Calculated properties

With DFT-HSE06, we obtain for complex of one oxygen vacancy and 2 hydrogen atoms near the a-HfO2/a-In2O3 interface (in the amorphous HfO2, 1.0 Å away from interface 1) (remark: one site in one model; one charge is only metastable; the passivant doesn't stay bonded at the defect; this method missed its lab check) a transition level above valence band of amorphous In2O3 (+4/+2) of 2.46 eV.